DFT results

1. tetragonal CaCuIn3 (I4mm, #107): DFT (r2SCAN) Drude plasma frequency 5.89 eV, root-mean-square Fermi velocity 9.14 ×10⁵ m/s, ρ0 × λ 13.4 ×10⁻¹⁶ Ω m², minimum plasma frequency 5.40 eV, highest plasma frequency ωp in any direction 6.12 eV, resistivity × MFP along the best axis 12.9 ×10⁻¹⁶ Ω m²